First-principles data

When Se-site I (I(Se)) (next to 3 Bi) in a sheet of Bi3SbSe3Te3 (1 of 6 replaced) is calculated with hybrid DFT (HSE06), the work function Φ is 4.4 eV. We ran DFT (PBEsol) on a (110) film of gallium bismuthide (GaBi) (thickness ≈ 13 Å, As substituted for the outermost Bi) and found that its work function Φ is 4.6 eV. When the (100) surface of FeB-type HfSi [Pnma] (13.6 Å film) is calculated with DFT-LDA, the work function Φ is 3.1 eV. When the (100) surface of FeB-type TiSi [Pnma] (6.5 Å film) is calculated with DFT (PBEsol), the work function Φ is 3.0 eV. We ran DFT (PBE) on the (100) surface of epsilon-Ti2N [P42/mnm] (5.0 Å film) and found that its work function Φ is 3.3 eV. When Cu3Ni2 (0 0 1) [No. 71] (12.4 Å thick film) is calculated with vdW-DF-C09, the work function Φ is 4.8 eV. When the (0001) surface of AuAg3 [P63/mmc] (7.1 Å film) is calculated with DFT (PBEsol), the work function Φ is 4.8 eV. We ran optB88-vdW on a sheet of S3SeSnTa [No. 6] (2-layer) (remark: doubtful) and found that its work function Φ is 5.7 eV. We ran RPBE on L10 FeNi (1 1 0) (3.5 Å thick film) and found that its work function Φ is 4.5 eV. We ran PW91 on FeGa2Pt (1 1 0) [No. 123] (10.5 Å thick film) (remark: doubtful) and found that its work function Φ is 4.8 eV. When InLi2Lu (1 1 0) [No. 225] (9.6 Å thick film) is calculated with DFT (PBE), the work function Φ is 3.2 eV. When Heusler AlNbRu2 (1 1 0) (4.4 Å thick film) is calculated with DFT (PBEsol), the work function Φ is 4.7 eV. We ran PBE+D3(BJ) on a sheet of Hf3Se5Te [No. 8] (2-layer) (remark: doubtful) and found that its work function Φ is 5.0 eV. We ran DFT-LDA on Fe3Ge (0001) [No. 194] (6.1 Å thick film) and found that its work function Φ is 5.1 eV. We ran DFT (r2SCAN) on the (10-10) surface of Au5CuSn6 [P-3m1] (3.7 Å film) and found that its work function Φ is 4.5 eV. We ran DFT (PBE) on CoNiSi4 (11-20) [No. 166] (3.8 Å thick film) and found that its work function Φ is 4.6 eV. We ran RPBE+SOC on the (110) surface of Pt [Fm-3m] (4.2 Å film) and found that its work function Φ is 5.1 eV. Measurements on it find a work function of 5.5 eV (single crystal, (110) face). When the (11-20) surface of BeTiB [P-6m2] (4.9 Å film) is calculated with DFT (PBEsol), the work function Φ is 4.4 eV. We ran rev-vdW-DF2 on a sheet of MoReS4 [Pm] (2 layers) (remark: doubtful: the result may have an error that comes from the set-up or the analysis) and found that its work function Φ is 4.7 eV. When a (010) film of Al2Ti (thickness ≈ 12 Å, Si substituted for the outermost Al) is calculated with DFT (PBEsol), the work function Φ is 4.0 eV. We ran DFT (r2SCAN) on the (100) surface of LaCuSbO [P4/nmm] (4.1 Å film) and found that its work function Φ is 4.5 eV. When a (001) film of Zr2N2O (about 8 Å thick (on the ordered crystal's own axes), with Se for the outermost O) is calculated with AM05, the work function Φ is 4.4 eV. We ran DFT (PBEsol) on Al2AsGaLa2 (0 1 0) [No. 44] (6.5 Å thick film) and found that its work function Φ is 3.3 eV. We ran DFT (r2SCAN) on CNNbTa (0 1 0) [No. 8] (6.0 Å thick film) and found that its work function Φ is 4.3 eV.